Calculated properties

DFT (r2SCAN) gives V2CrRu3 in Cmmm an unscreened intraband plasma energy of 4.56 eV, a smallest eigenvalue of the unscreened plasma frequency tensor of 4.04 eV, a lowest-energy plasmon of 10.70 eV, an absorptance averaged over the solar spectrum in the opaque limit of 36 %, a luminous transmittance T_lum for a 10 nm thin film of 10 % and a width of the hyperbolic region of 0.00 eV.